Hf5Zn4Al (space group P4/mmm); HSE12s+SOC (remark: doubtful); DOS within ~0.2 eV of EF 0.327 states/eV per atom
orthorhombic HfZr2N (hafnium zirconium nitride) (space group Cmmm); BLYP; DOS within ~0.2 eV of EF 0.550 states/eV per atom; average Fermi velocity 3.735 10⁵ m/s
monoclinic Rb2N2F (space group C2/m), in the unit cell of K2N2F; LDA; DOS within ~0.2 eV of EF 0.405 states/eV per atom
rhombohedral NbMoN2 (niobium molybdenum nitride) (space group R-3m); PBEsol; DOS within ~0.2 eV of EF 0.642 states/eV per atom; average Fermi velocity 5.522 10⁵ m/s
Au3CoIn2 (space group P3m1); r2SCAN; DOS within ~0.2 eV of EF 0.344 states/eV per atom; spin polarization ratio near the Fermi energy -3.07 %; maximum spin magnetic moment on a single atom 1.763 μ_B
gray As (space group R-3m), +1.5% uniaxial strain along [11-20]; HSE06+D3(BJ) (remark: doubtful: the k-mesh, or the interpolation on it, may be too coarse); DOS within ~0.2 eV of EF 0.036 states/eV per atom
hexagonal Au-Bi compound AuBi (space group P6_3/mmc); r2SCAN-L; DOS within ~0.2 eV of EF 0.418 states/eV per atom
cubic Mn-Ag compound MnAg3 (space group Pm-3m), in the unit cell of MnPt3; LDA+SOC; DOS within ~0.2 eV of EF 0.939 states/eV per atom; maximum spin magnetic moment on a single atom 3.739 μ_B; maximum on-site orbital magnetic moment (absolute value) 0.009 μ_B
InAl2N2P (space group P3m1); AM05; DOS within ~0.2 eV of EF 0.068 states/eV per atom
hexagonal In2SnAs (indium tin arsenide) (space group P6_3/mmc); LDA; DOS within ~0.2 eV of EF 0.436 states/eV per atom
monoclinic Ca2Co2N3 (calcium cobalt nitride) (space group C2/m), at p = 10 GPa; r2SCAN; DOS within ~0.2 eV of EF 0.501 states/eV per atom; spin polarization ratio near the Fermi energy -26.15 %; maximum spin magnetic moment on a single atom 0.631 μ_B
trigonal Hf2TaS2Se4 (space group P3m1), uniaxial strain ∥ [0001]: +1.6%; LDA; DOS within ~0.2 eV of EF 0.311 states/eV per atom